Calculated properties

Q: What does PBE+D3(BJ) give for a sheet of magnesium tin oxide MgSn2O3 (Cmme) (2 layers thick)?
A: The cleavage energy is 0.4 J/m².